tetragonal ZnAl2SnN4 (I-4)
functional: PBEsol
electron effective mass: 0.20 m_e

K2HfH6 (P-62m)
functional: TM
formation energy: -0.4 eV/atom

orthorhombic MgLa2 (Cmcm), biaxially strained by -1% in the (001) plane
functional: HSE06
density of states within about 0.2 eV of the Fermi level: 0.996 states/eV per atom
energy relative to the unstrained cell: 1.288 meV/atom
mean in-plane stress, positive in tension: -0.688 GPa

rhombohedral NbTi2C2 (R-3m)
functional: LDA
density of states within about 0.2 eV of the Fermi level: 0.729 states/eV per atom

orthorhombic Hf2MoN3 (Immm)
functional: r²SCAN
density of states within about 0.2 eV of the Fermi level: 0.343 states/eV per atom

D022-Mn3Ga (I4/mmm), -2% uniaxial strain along [001]
functional: r²SCAN+rVV10
magnetic moment: 0.5 μB/atom
observed: unstrained Mn3Ga (D0_22, I4/mmm): saturation moment per atom = 0.1 μB

trigonal Ti3Al3Si2C4 (P-3m1)
functional: PET-OMat-S (machine-learned potential)
formation energy: -0.3 eV/atom

hexagonal RbAgSe (P63/mmc)
functional: r²SCAN
volume: 30 Å³/atom

cubic CaZn3O4 (Pm-3m)
functional: r²SCAN
remark: doubtful: it includes the strain energy of another functional's geometry
energy of mixing from CaO and ZnO in the Fm-3m structure: 96.70 meV/atom

cubic ScZrRuPt (F-43m), +2% biaxial (001) strain at constant perpendicular cell length
functional: BLYP
calculated band gap: 0.0 eV

tetragonal BeZnTe2 (P-4m2)
functional: GW (G₀W₀@r²SCAN)
calculated band gap: 2.8 eV

tetragonal Ba4Ge3O10 (I4/mmm), under uniaxial strain of +1.5% in the [110] direction, other dimensions fixed
functional: PBEsol+D3
calculated smallest direct gap: 0.546 eV

rhombohedral Zr3N2 (R-3m), +2.4% uniaxial deformation along [1-100]
functional: rev-vdW-DF2
calculated band gap: 0.0 eV

wurtzite-kesterite silver zinc tin sulfide, biaxially strained by +1.5% in the (001) plane
functional: PET-MAD-S 1.6 (machine-learned potential)
volume: 23 Å³/atom

trigonal WMo5N3 (P3m1)
functional: PBEsol
density of states within about 0.2 eV of the Fermi level: 0.550 states/eV per atom
shear modulus (Hill average): 114.8 GPa
Young's modulus (Hill average): 309.5 GPa
elastic constant C11: 478.9 GPa
elastic constant C12: 284.1 GPa
elastic constant C13: 243.7 GPa

AgIn2AsSe2 (I-4m2)
functional: PBEsol
formation energy: -0.3 eV/atom

ε-InSe (P-6m2), -1% uniaxial strain along [0001]
functional: HSE06+D3
volume: 30 Å³/atom

tetragonal Sr2AgO4 (I4/mmm)
functional: r²SCAN
volume: 14 Å³/atom

tetragonal LaSi2TaO8 (I-4)
functional: r²SCAN+rVV10
volume: 11 Å³/atom

monoclinic Sc2SSeTe (P21/m)
functional: r²SCAN+D3(BJ)
volume: 25 Å³/atom

MnRu3Ga2 (P-3m1)
functional: r²SCAN
lowest optical phonon at the zone centre (negative if imaginary): 146.3 cm⁻¹

CuIn2AsSe2 (I-4m2), -3% biaxial strain in the (001) plane
functional: PBEsol+SOC
remark: without LO-TO splitting
highest zone-center phonon: 231 cm-1

tetragonal TlCuS (P4/nmm)
functional: r²SCAN+rVV10
remark: doubtful
lowest optical phonon at the zone centre (negative if imaginary): 34.05 cm⁻¹

tetragonal Hf2NbAg (P4/mmm)
functional: r²SCAN
density of states within about 0.2 eV of the Fermi level: 0.943 states/eV per atom
mean Fermi velocity: 3.935 10⁵ m/s
Drude plasma energy (mean over directions): 4.979 eV
Drude plasma energy (in the basal plane): 5.317 eV
Drude plasma energy (along c): 4.222 eV
resistivity times mean free path, ρλ (mean over directions): 9.358 10⁻¹⁶ Ω m²